DFT results

Experimentally, FeF3 (P6/mmm) has an ordered moment of 4.07 μB (hexagonal tungsten bronze, for Fe, neutron diffraction). Experimentally, FeF3 (R-3c) has a saturation magnetisation of 0.004 T (300 K, weak ferromagnetic moment).
Q: What does r2SCAN+U give for iron trifluoride (space group P6/mmm, #191)?
A: The maximum local magnetic moment is 4.09 μ_B, the magnetic polarization J is 0.00 T and the min(E$_{non}$-FM) − E$_{FM}$ is -124 meV per magnetic atom.

Task: estimate the DFT-r2SCAN result for SrTc2O6 (space group P42/mnm).
Answer: maximum local magnetic moment 0.77 μ_B, magnetic polarization J 0.00 T, absolute value of the spin polarization at E$_F$ 0.0 % and min(E$_{non}$-FM) − E$_{FM}$ -29 meV per magnetic atom